DFT results

[r2SCAN+rVV10] FePdTe4 [P2/m]: monolayer thickness t (top to bottom atomic plane) = 2.95 Å, stacking period per layer in the parent crystal = 5.40 Å, shortest interatomic distance between layers = 3.40 Å